DFT results

According to r²SCAN, an O atom (bonded to 3 In and 1 Ga at 1.90 to 2.33 Å) in amorphous In-Ga-Zn oxide (In:Ga:Zn = 3:1:2) (defect-free, quenched sample 5) (remark: such values missed their lab check; a learned potential made the glass) has a quadrupole coupling C_Q of ¹⁷O of -1.98 MHz and a field-gradient asymmetry η of 0.62.
According to PBE0-D3(BJ)//ωB97X-D3(BJ), the gas-phase ion-pair formation e⁻ + BMeI2 → BI2⁺ + CH3⁻ + e⁻ (remark: not checked against measurements) has a thermochemical threshold energy at 0 K of 11.23 eV.
At the HSE06+rVV10 on r2SCAN+rVV10 geometries level, one Mo atom on free-standing monolayer h-BN with a 21.8° tilt boundary of pentagons and heptagons, with N-N bonds (remark: the same calculation in r2SCAN+rVV10 missed its lab check; the highest hop lies on one face, not in the crossing) shows an energy relative to the free atom (at the transition state for passing through) of 0.86 eV and an energy relative to an adatom on the pristine sheet (at the transition state for passing through) of 1.09 eV.
According to optB88-vdW//rev-vdW-DF2, trigonal Ni2Al3(02-21) (P-3m1) (outer planes as cut: Al2/Al/Ni/Ni at depths of 0.0/0.1/0.8/0.9 Å, axes: 4.0 × 4.0 × 4.9 Å) (remark: not checked against measurements) has a surface energy (at mid-range chemical potentials) of 1.82 J/m².
At the LAK on r2SCAN geometries level, an O atom (bonded to 1 In, 1 Ga and 1 Zn; 2.71 Å from the defect) at interstitial H (charge +1; as a hydroxyl; nearest metals Zn at 2.4 Å, Zn at 2.5 Å, Ga at 2.6 Å, In at 2.8 Å and Zn at 2.8 Å) in a-InGaZnO4 model prepared by cooling at 270 K/ps (remark: such values missed their lab check; a learned potential made the glass; includes a lasting rearrangement of the glass) shows a quadrupole coupling C_Q of ¹⁷O of 4.26 MHz.
According to ωB97M-V/SMD//B3LYP-D4, Si-O cleavage in SiF3-OPO(OH)2 (cluster model of PSG, etchant: HF2⁻, solvent: water) (microsolvated by 3 extra waters, 1 mol/L etchant, associative route) (remark: this method missed its lab check) has a Gibbs energy of the product complex relative to the separated reactants (25 °C) of -106.7 kJ/mol.
According to r2SCAN on HSE06 geometries, a vacancy of O next to a vacancy of O in HfO2 (Pca21) (charge +1, spin 1/2, on the O site with 3 Hf at a mean 2.10 Å and the O site with 4 Hf at a mean 2.18 Å, about C1 symmetry, nucleus: Hf with 6 O at 2.03 to 2.20 Å, 5.12 Å from the atom with the most spin) (remark: the electron may be partly the host's own) has a net spin on the atom (in its Voronoi cell) of 0.030 electrons.
According to r2SCAN+rVV10, the coincidence interface of Si-terminated CoSi2(111) with N-terminated wurtzite AlN(000-1) (9:13 coincidence cell, rotation angle 13.9°, AlN strained by 0.7% and 0.7%) (remark: the same calculation in r2SCAN missed its lab check; an idealized interface; depends a little on the partner's thickness) has a work of adhesion of 3.73 J/m².
According to LAK + Landauer transport, the interstitially O-doped 31° (-5 -3 4)/(-3 2 1) asymmetric GB in theta-phase CuAl2 (site ranked 3 of 88 by stability with a machine-learned interatomic potential (1 = most stable), 0.91 solute atoms/nm²) (remark: the same calculation in r2SCAN missed its lab check on pure metals' clean boundaries) has a specific resistance added to the clean boundary's of 0.082 fΩ m², a specific resistance of 1.12 fΩ m², a mean electron reflection probability (incident from the (-5 -3 4) grain) of 51.7 %, a mean electron reflection probability (incident from the (-3 2 1) grain) of 50.2 % and a Landauer conductance per area of 0.4561 ×10¹⁵ S/m².
According to LAK on r2SCAN geometries, an O atom (bonded to 3 In and 1 Zn; 1.73 Å from the defect) at interstitial H (charge -1; as a hydroxyl; nearest metals In at 2.5 Å, In at 2.6 Å, In at 2.7 Å, Zn at 2.8 Å and In at 2.8 Å) in a-InGaZnO (In:Ga:Zn = 3:1:1) (remark: such values missed their lab check; a learned potential made the glass; metals trap two of the electrons, and in HSE06 such forms are almost never as stable as charge +1; includes a lasting rearrangement of the glass) has a quadrupole coupling C_Q of ¹⁷O of -3.39 MHz.
At the r2SCAN+rVV10 with PBEsol's Born charges and ε∞ level, NaCl-type MgO with 4 Be substituted for Mg per 16 formula units (one quasi-random cell, (001) film at -2% biaxial strain, space group P1, pseudocubic axes a ≤ b, single domain at 0 K and fixed strain) (remark: not checked against measurements; r2SCAN+rVV10 misses the rise in permittivity seen in real (Be,Mg)O films) shows a permittivity between fields of ±1 MV/cm (normal to the film) of 11.8, a polarization induced by 1 MV/cm (normal to the film) of 0.96 μC/cm² and an energy density stored at 1 MV/cm (normal to the film) of 0.48 J/cm³.
At the r²SCAN level, F-doped amorphous In-Ga-O (one F_O, In:Ga = 1:5) (at an O site with original Ga–O bond lengths of 1.84, 1.84 and 1.92 Å, EF at the CBM, referenced to ½F2 and ½O2) (remark: a learned potential made the glass; not checked against measurements; one site in one model) shows a formation energy (charge +1) of 0.46 eV and a formation energy (charge -1) of 1.29 eV.
At the rev-vdW-DF2 with HSE06 band edges level, interstitial K in α-MoO3 (Pnma) (with the pure elements as reservoirs) (remark: a lower state may be missing; not converged with the cell's size; not checked against measurements) shows a formation energy with Fermi level in mid gap of -1.06 eV and a most stable charge with Fermi level in mid gap of 1 e.
At the PBEsol on HSE06 geometries level, an oxygen–vacancy defect pair (O_{C}–Vac_{Si}) in 3C-SiC (F-43m) (3C polytype, charge -1, spin 1/2, about Cs symmetry, nucleus: Si with 4 C at 1.83 to 1.91 Å, 1.83 Å from the atom with the most spin) (remark: not a gapped ground state in this method; the isotropic part lacks core polarization) shows an isotropic ²⁹Si hyperfine coupling a of 21.6 MHz and an axial ²⁹Si hyperfine coupling b (A∥ = a + 2b) of 0.36 MHz.
At the ωB97M-V//ωB97X-D3(BJ) level, gaseous WBr3 (name: tungsten tribromide) (remark: not checked against measurements) shows a vertical ionization energy of 8.28 eV, a vertical electron affinity of 1.70 eV, an adiabatic electron affinity of 2.11 eV and an anion vertical detachment energy of 2.71 eV.
At the ωB97M-V//ωB97X-D3(BJ) level, the gas-phase dissociative ionization e⁻ + Si(OEt)4 → Si(OEt)3 + OEt⁺ (rearranged) + 2 e⁻ (remark: not checked against measurements) shows a thermochemical threshold energy at 0 K of 11.64 eV.
According to r2SCAN+rVV10, GaCl3/hydroxylated anatase TiO2(001), terminal OH density 4.7 nm⁻² (molecular adsorption, coverage 0.78 nm⁻²) (remark: the real surface's reconstruction is left out) has a shortest bond from adsorbate Ga to surface O of 1.91 Å, a shortest hydrogen bond (O-H···Cl, from the surface's H to the acceptor) of 2.27 Å and a largest change in Ga-Cl bond length on adsorption of 0.063 Å.
At the r2SCAN with HSE06 band edges level, molybdenum at the silicon position in zircon-type HfSiO4 (remark: less sure for a partly filled d or f shell; the host's gap may be too narrow) shows a transition level above valence band (+2/+1) of 3.00 eV, a transition level below conduction band (+2/+1) of 4.25 eV, a transition level above valence band (+1/0) of 3.78 eV, a transition level below conduction band (+1/0) of 3.46 eV, a transition level above valence band (0/-1) of 5.23 eV and a transition level below conduction band (0/-1) of 2.02 eV.
According to r2SCAN on r2SCAN+rVV10 geometries, a Cl atom (bonded to 3 Ru of the surface) of reacted AlCl3 (split into AlCl2 (on Ru) and Cl (on Ru)) on adsorbate-free Ru(0001) (surface concentration Γ = 0.99 nm⁻²) (remark: other products may be lower) has a Bader charge of Cl (ground state) of -0.46 e, a Bader charge of Cl (with the core hole, counting its charge) of -0.02 e and an adsorbate's gain of Bader electrons with the core hole (which overstates the charge transfer) of 0.60.
At the r2SCAN-D4//ωB97X-D3(BJ) level, the gas-phase DEA channel GeCl2(C2H4) + e⁻ → GeCl2⁻ + C2H4 (remark: not checked against measurements) shows a thermochemical threshold energy at 0 K of -1.23 eV.
According to a collision-limit estimate on ωB97M-V//PBE0-D3(BJ), the gas-phase reaction Al(SiH3)Cl2 → AlCl2 + SiH3 (remark: not checked against measurements) has a log10 of an upper bound on the high-pressure rate constant in s⁻¹ (200 °C) of -14.7, a log10 of an upper bound on the high-pressure rate constant in s⁻¹ (300 °C) of -9.0 and a log10 of an upper bound on the high-pressure rate constant in s⁻¹ (400 °C) of -5.0.
At the CCSD(T)//ωB97X-D3(BJ) level, the gas-phase bond fission of Ta(O)H2 yielding Ta(O)H + H (remark: not checked against measurements; some of this molecule's thresholds have a large triples correction; a ground state's spin is unsure) shows a bond dissociation energy at 0 K of 3.30 eV.
At the ωB97X-D3(BJ) level, gaseous ZrCl3(OPh)⁺ (doublet, cation of: trichloro(phenoxo)zirconium) shows a zero-point energy of 2.680 eV.
According to transition-state theory on r2SCAN+rVV10, dichlorobis(cyclopentadienyl)hafnium adsorbed on a full inhibitor layer of acetylacetone (enol) (bound by Hacac → C5H7O2* + ½ H2; 2.7 per nm²), less one molecule per cell, on bare Cu(111) (1.48 nm² cell) (remark: not checked against measurements; the inhibitors move aside, over an unknown barrier; with estimated vibrations) has a Arrhenius activation energy of molecular desorption (250 °C) of 0.92 eV, a log10 of the prefactor of molecular desorption in s⁻¹ (250 °C) of 17.6, a log10 of the rate constant of molecular desorption in s⁻¹ (150 °C) of 6.6, a log10 of the rate constant of molecular desorption in s⁻¹ (250 °C) of 8.8 and a log10 of the rate constant of molecular desorption in s⁻¹ (350 °C) of 10.2.